Computed values

## GB diffusion of F in the Σ5 (210)[001] symmetric tilt GB of fcc Rh
GGA-PBEsol results
remark: the same calculation in r2SCAN missed its lab check
migration barrier of the interstitial F (along [001]): 0.79 eV
migration barrier of the interstitial F (along [1-20]): 1.25 eV

## inward diffusion of B at the W(110) surface, 1.8 B atoms/nm², from its most stable site up to 2.15 Å deep to that 2.15 to 4.3 Å deep
r2SCAN+rVV10 + harmonic transition-state theory on rescaled rev-vdW-DF2 geometries and vibrations results
remark: not checked against measurements
log10 of the rate constant in s⁻¹ (200 °C): -17.0
log10 of the rate constant in s⁻¹ (300 °C): -11.7
log10 of the rate constant in s⁻¹ (400 °C): -8.0

## O-deficient site (V_O) with 2 H added, close to the monoclinic HfO2(001)/a-SiO2 interface, defect depth 5.9 Å from interface 1, host m-HfO2
TASK results
remark: one site in one model; one charge is only metastable; the passivant doesn't stay bonded at the defect; its depth differs with its charge; the same calculation in HSE06 missed its lab check
transition level above valence band of monoclinic HfO2 (+3/+2): -1.03 eV

## ZrN (Fm-3m), dissolved Be, rich limits set by the pure elements or spontaneous vacancies, ignoring other compounds
optB86b-vdW on r2SCAN geometries results
remark: the same calculation in r2SCAN missed its lab check
equilibrium activation energy of diffusion by Zr vacancies, from its most stable site (Zr-rich): 7.03 eV
equilibrium activation energy of diffusion by N vacancies, from its most stable site (Zr-rich): 3.05 eV
equilibrium activation energy of diffusion by Zr vacancies, from its most stable site (N-rich): 2.96 eV
equilibrium activation energy of diffusion by N vacancies, from its most stable site (N-rich): 10.25 eV

## rupture of the Si–N linkage upon OH⁻ attack on Si(NH2)3–NH2 (a molecular model of silicon nitride) in aqueous media, associative attack at 1 molar etchant, with 2 more water molecules included explicitly
PBE0-D3(BJ)/SMD//B3LYP-D4 results
remark: this method missed its lab check; ωB97M-V's Si-N barriers are far below those from measured etch rates
Gibbs energy barrier at 25 °C (largest rise from the reactants or any minimum reached first): 74.8 kJ/mol
log10 of the Eyring rate per bond in s⁻¹ (25 °C, 1 mol/L of etchant): -0.3

## GaN (gallium nitride), substitutional Mn impurity at the Ga site complexed with a substitutional F impurity at the N site, charge +1, spin 5/2, about Cs symmetry, nucleus: Ga with 4 N at 1.91 to 1.97 Å, 3.2 Å from the atom with the most spin, mean of 2 alike
r2SCAN on HSE06 geometries results
remark: the isotropic part lacks core polarization; in a test radical the isotropic part was over 25% off the all-electron value
isotropic ⁶⁹Ga hyperfine coupling a: 12.8 MHz
axial ⁶⁹Ga hyperfine coupling b (A∥ = a + 2b): 0.77 MHz

## amorphous Ga-Zn oxide (Ga:Zn = 1:1), O atom (neighbours Zn at 1.87 Å (which has 4 O), Zn at 1.99 Å (4 O), Zn at 2.00 Å (4 O), Zn at 2.28 Å (5 O)), defect-free, quenched sample 4, 1 eV broadening, energy scale calibrated to ZnO's measured peak
LAK with a full core hole on r2SCAN geometries results
remark: such values missed their lab check; a learned potential made the glass
onset of the O K-edge absorption (where the cross-section reaches 0.25 Mb): 531.59 eV
centroid of the O K-edge absorption (over 528 to 548 eV): 538.17 eV
peak energy of the O K-edge absorption (1st of 2 peaks): 533.6 eV
peak energy of the O K-edge absorption (2nd of 2 peaks): 535.8 eV

## polar orthorhombic (Pca21) HfO2 with Pr on 18.8% of the cation sites and compensating vacancies on 4.69% of the O sites, stress-free, one quasi-random Hf26Pr6O61 cell
r2SCAN+rVV10 results
remark: the polar phase is strongly distorted
mean Born effective charge of Pr: 4.15 e
mean Born effective charge of Hf: 5.12 e
mean Born effective charge of O: -2.59 e

## Ni at the bcc Mo Σ3(110) twist grain boundary, solute coverage of one atom per 0.84 nm²
RPBE results
remark: only its sign in r2SCAN was checked against measurements
Rice-Wang change in the work of separation per solute atom (negative if embrittling) (solute at its most stable site on either fracture surface): -0.40 eV

## metathesis reaction GeCl4 + GeH4 → GeHCl3 + GeH3Cl in the gas phase
transition-state theory with Eckart tunneling on ωB97M-V//ωB97X-D3(BJ) results
remark: not checked against measurements
log10 of the reaction probability per collision (100 °C, high-pressure limit): -29.4
log10 of the reaction probability per collision (200 °C, high-pressure limit): -23.9
log10 of the reaction probability per collision (300 °C, high-pressure limit): -20.3
log10 of the reaction probability per collision (400 °C, high-pressure limit): -17.8

## β-Si3N4(0001) with 6.0 F and 6.0 NH per nm², etch step (*N)SiF3 + HCl(g) → *NH + SiClF3(g) (HCl breaking the last Si-N back bond; once the site has reacted with 2 HF), 1.50 nm² cell
r2SCAN+rVV10 results
remark: this method missed its lab check on barriers
activation barrier (from the adsorbed state): 1.29 eV
transition-state energy (relative to the separated reactants): 1.00 eV
reverse barrier (from the adsorbed products): 1.55 eV

## monoclinic hafnium oxide (P2_1/c), substitutional In impurity at the Hf site complexed with a substitutional C impurity at the O site, charge state 0, total spin 1/2, O site with CN = 3 (avg. O–Hf 2.08 Å), point group ≈ C1
r2SCAN on HSE06 geometries results
net spin on all the C atoms: 0.75 electrons
net spin on all the Hf atoms: 0.05 electrons
net spin on all the In atoms: 0.00 electrons
net spin on all the O atoms: 0.20 electrons

## ZrSi2 (zirconium disilicide) (Cmcm), C49, cell axes c < a < b, [001] tensile loading with transverse stresses relaxed to zero
r2SCAN meta-GGA results
remark: past the first instability in r2SCAN
lowest phonon frequency (over a small supercell's wavevectors without the translations, negative if imaginary, at 10% tensile strain): -2.01 THz
lowest phonon frequency (over a small supercell's wavevectors without the translations, negative if imaginary, at 15% tensile strain): -4.66 THz
lowest phonon frequency (over a small supercell's wavevectors without the translations, negative if imaginary, at 22.5% tensile strain): -7.06 THz

## InP (indium phosphide) (F-43m), Ni_i at the 90° In-core Shockley partial, Burgers vector 1/6⟨112⟩, line along ⟨110⟩, glide plane (111), core structure: glide set, with the double-period reconstruction, one defect per 16.7 Å of line
r2SCAN meta-GGA results
remark: this method missed its lab check in Si; the clean core has a lower form, which was corrected for; includes the potential of a charged line, which depends on the cell
binding energy to the dislocation (positive if they attract, charge +1): 1.18 eV

## CHOH adsorbed on Ru(0001) precovered with 1.9 chd per nm², 1.59 nm² cell, chd: 1,3-cyclohexadiene
r2SCAN+rVV10//rev-vdW-DF2 results
remark: the same calculation in rev-vdW-DF2 missed its lab check on clean surfaces; an adsorbed state may be short-lived
formation energy (against CH4(g), H2O(g) and H2(g)): 1.30 eV

## CdMg3Te4 (P-43m), substitutional C impurity at the Cd site, alloy with ordered site occupancies
r2SCAN+rVV10 with HSE06 band edges results
remark: such peaks were too low in GaN
emission peak if radiative (electron capture at charge +1): 1.48 eV